Calculated properties

At the PBE0-D3(BJ)/SMD//B3LYP-D4 with no outer waters level, the displacement of 2 H2O from [Cu(H2O)6]²⁺(aq) by C3H6NO3⁻(aq) to form [Cu(C3H6NO3)(H2O)4]⁺(aq) (ligand, in any protonation state: L-serinate) (remark: the same calculation in ωB97M-V/SMD missed its lab check; the method's mean absolute error on like measurements is 8.8 log units) shows a log10 of the complex formation constant at 25 °C of 19.3.